Simulation summary

When ordered InP0.5Sb0.5 [R3m] is calculated with r²SCAN, the lowest optical-branch frequency at the BZ center (negative for an imaginary mode) is 29.93 cm-1.

We ran r²SCAN on CaSnF6 [P312] (at 4 GPa) and found that its lowest optical-branch frequency at the BZ center (negative for an imaginary mode) is 71.39 cm-1, its mean electronic dielectric constant ε∞ is 2.134, its static refractive index n(0) averaged over directions is 1.461 and its extraordinary minus ordinary refractive index is 0.022.

We ran rVV10 on bismuth selenochloride [P6_3mc] and found that its lowest optical-branch frequency at the BZ center (negative for an imaginary mode) is 22.14 cm-1.

When Zn6SeSTe4 [I222] is calculated with GGA-PBEsol, the lowest optical-branch frequency at the BZ center (negative for an imaginary mode) is 43.63 cm-1.